Calculated properties

Q: What does optB86b-vdW give for Cs2LiMgAsSe (space group C2/m)?
A: The volume is 29.7 Å³ per atom.

Q: What does DFT (PBEsol) give for tetragonal Al2 Mg1 Nb1 (space group P4/mmm)?
A: The formation energy is -0.15 eV per atom.